DFT results

monoclinic HfO2(010) between TiN(001) electrodes with 7.5 more O per nm², N atom (bonded to 1 N at 1.40 Å and 3 Ti at 2.01 to 2.07 Å; 2.6 Å from the defect's centre; in the electrode's outer plane) at interstitial O (0.3 Å into the electrode from the electrode's outer plane) in a stack by DFT (r2SCAN) (remark: one small model of the interface; includes a wider rearrangement of the stack; atoms move off their sites) → Bader charge on N in the ground state -0.97 e
aqueous cleavage of the Si-Si bond of SiH2(NH2)-SiH3 (a cluster model of silicon-rich nitride) by water, associative route in pure H₂O, 3 explicit waters in addition to the reactants by ωB97M-V/SMD//B3LYP-D4 (remark: this method missed its lab check; in ωB97M-V/SMD it lies below a neighboring minimum, so is no barrier from that side) → G_rel of the 3rd TS (H transfer, T = 25 °C, zero at separated reactants) 47.2 kJ/mol
InMe3 adsorbed on bare monoclinic ZrO2(001), coverage 0.93 per nm², intact by ωB97M-V//r2SCAN+rVV10 (remark: not checked against measurements; the surface is metastable, as it has a lower form) → E_slab+ads − E_slab − E_ads,free -1.57 eV
N vacancy with added Cl near the Si3N4/Si(001) interface, 0.1 Å from interface 1 on the Si side by hybrid DFT (HSE06) (remark: one site in one model; the defect moves or rebonds away from this site) → net spin magnetic moment in charge state 0 0.00 μ_B, nearest-neighbor distance of the Cl atom, to Si, charge state 0 2.097 Å, intrinsic atomic orbital (IAO) partial charge of Cl in charge state 0 -0.27 e
encounter complex for gas-phase conversion of TiH3Br and AlH3 into TiH4 and AlH2Br by ligand exchange, spin multiplicity 1 by ωB97M-V//ωB97X-D3(BJ) (remark: not checked against measurements) → enthalpy minus the summed enthalpies of the isolated reactants, all at 298 K -177.1 kJ/mol
Mn at the Ir(111)/α-Al2O3(0001) coincidence interface with Al-terminated α-Al2O3, most energetically favourable site, 1 impurity atom per 0.77 nm², cell matching 3:1, misorientation 30°, strain on Al2O3 -1.1%/-1.1% by DFT (r2SCAN) (remark: an idealized interface, with no sites tried inside the Al2O3) → nearest Ir neighbor distance of the Mn solute 2.67 Å, QTAIM charge of the Mn solute 1.04 e, Hirshfeld magnetic moment of the Mn solute 3.49 μ_B, site volume of the Mn solute from Voronoi tessellation 13.8 Å^3
reaction Rh(CH2CHCH2)(CO)2* → Rh(CH2CHCH2)(CO)* + CO* on Si-terminated MnP-type RhSi(011) (axes b < a < c) precovered with 3.8 CH2CHCH2 per nm², slab area 1.58 × 10⁻¹⁴ cm² per cell by rev-vdW-DF2 (remark: this method missed its lab check on clean surfaces' barriers; the layer has a lower arrangement that the search missed; the layer rearranges into a higher form than its reference, and a lower one may exist; the clean surface's value is doubtful) → transition-state energy relative to that on the clean surface, both referenced to the gas phase 0.93 eV
wurtzite AlN (space group P63mc, No. 186), W incorporated on the Al sublattice, N↑ − N↓ equivalent to 4 μB at q = -1 and 5 μB at q = -2 by DD-r2SCAN (remark: such values missed their lab check) → reorganization energy in charge state -1, from the optimized geometry of charge state -2 1.12 eV, Huang–Rhys factor S for relaxation in charge state -1 from the geometry of charge state -2 48, effective vibrational energy ħΩ of the charge -1 state along the -1/-2 configuration coordinate 20 meV, reorganization energy in charge state -2, from the optimized geometry of charge state -1 0.96 eV, Huang–Rhys factor S for relaxation in charge state -2 from the geometry of charge state -1 41, effective vibrational energy ħΩ of the charge -2 state along the -1/-2 configuration coordinate 20 meV